| formula | symmetry | case | method | remark | result |
|---|---|---|---|---|---|
| alpha-CF4 | C2/c | - | HSE06+D3 | doubtful | hole effective mass (harmonic mean over directions) 9.071 m0 |
| Cu2CdSiSe3Te | No. 8 | at 0.5 GPa | DFT (PBEsol) | - | shear modulus (VRH average) 24.18 GPa; modulus of elasticity (Hill average) 64.81 GPa; Hill-averaged Poisson ratio 0.340; polycrystalline longitudinal sound velocity 4.191 km/s; speed of sound (shear waves, polycrystal) 2.064 km/s |
| TlSeS | No. 14 | - | PET-MAD-S 1.6 (machine-learned potential) | - | lowest ω_opt(Γ) (< 0 if imaginary) 29.44 1/cm |
| Fe6Cu3PdNi2 | No. 123 | -0.75% biaxial strain in the (001) plane | r2SCAN meta-GGA | - | N(E) within ~0.4 eV of EF 0.616 states/eV per atom; spin polarisation near the Fermi level -55.92 %; max. atomic spin moment ms 3.033 μ_B; elastic strain energy 1.082 meV/atom; mean in-plane stress (negative in compression) -1.824 GPa |
| In2GaAlP4 | P3m1 | - | DFT (PBEsol) | - | enthalpy of formation -0.31 eV/atom |
| Cd2Zn3Se3Te2 | R3m | at 2 GPa | HSE06 hybrid DFT | - | calculated band-gap energy 0.91 eV |
| FeCo7 | Fm-3m | - | PBEsol+SOC | - | N(E) within ~0.2 eV of EF 1.043 states/eV per atom; max. atomic spin moment ms 2.537 μ_B; highest atom-resolved orbital moment mL in absolute value 0.077 μ_B |
| Li3Nb2S11 | C2/c | - | DFT (PBEsol) | - | me* 1.33 m0 |
| CaMg5ZnCu | No. 5 | - | HSE12s | - | N(E) within ~0.4 eV of EF 0.396 states/eV per atom |
| ScGaInYN4 | Pm | - | PET-OMat-S (machine-learned potential) | - | lowest ω_opt(Γ) (< 0 if imaginary) 89.95 1/cm |
| YPd5Al4 | No. 123 | - | r2SCAN meta-GGA | - | unit-cell edge length a 3.109 Å; c-axis length 15.99 Å; density ρ 7.831 g/cm^3; average nearest-neighbor distance 2.667 Å; shortest Pd–neighbor distance in the first coordination shell 2.602 Å; maximum first-shell bond length around palladium 3.109 Å |
| Hf4ZnIn3 | I4/mmm | - | DFT (PBEsol) | - | cell volume per atom 19.9 Å^3/atom |
| SbOBr2I | No. 12 | - | mBEEF | - | N(E) within ~0.2 eV of EF 0.325 states/eV per atom |
| BTe | Fmm2 | - | r2SCAN+rVV10 | - | density ρ 5.422 g/cm^3; average nearest-neighbor distance 2.006 Å; unit-cell edge length a 3.552 Å; cell parameter along the b axis 15.55 Å; c-axis length 6.138 Å; mean Te-site bond distance (CN = 3) 2.302 Å |
| K5AgO2Se | No. 123 | - | HISS | - | calculated band-gap energy 3.30 eV |
| Fe3Pt4In | No. 47 | on the lattice of Fe3Pt4Al | r2SCAN meta-GGA | - | N(E) within ~0.2 eV of EF 0.525 states/eV per atom; spin polarisation near the Fermi level -58.63 %; max. atomic spin moment ms 3.284 μ_B; orbital moment of the most magnetic element 0.061 μ_B |
| HfSiC2 | No. 160 | +0.75% uniaxial strain along [0001] | DFT (PBEsol) | - | strong-absorption onset (α = 10 μm⁻¹) 1.646 eV; power reflection coefficient at 589 nm 37.21 %; refractive index at 589 nm 3.827; k (589 nm) 1.038; refractive index at 193 nm 2.212; k (193 nm) 2.130 |
| Sn3Mo2SSe9 | No. 156 | - | rev-vdW-DF2 | - | cell volume per atom 23.4 Å^3/atom |
| VTi2SiC4 | No. 156 | - | PET-OMat-S (machine-learned potential) | - | bulk modulus B0 175 GPa |
| Ca2Al2SiGeO8F2 | C2 | - | DFT (PBEsol) | - | enthalpy of formation -3.00 eV/atom |
| SbN9 | No. 148 | - | GW (G₀W₀@HSE06) | - | calculated smallest direct gap 5.342 eV; median optical transition energy 8.346 eV |
| PbCdSn2Te4 | No. 74 | - | DFT-LDA | doubtful: it includes the strain energy of another functional's geometry | enthalpy of formation -0.27 eV/atom |
| ZrTa6Nb2 | P-3m1 | - | SCAN+rVV10 | - | cell volume per atom 18.0 Å^3/atom |
| Rb2NiPbO4 | P2/m | - | r2SCAN meta-GGA | - | me* 0.42 m0 |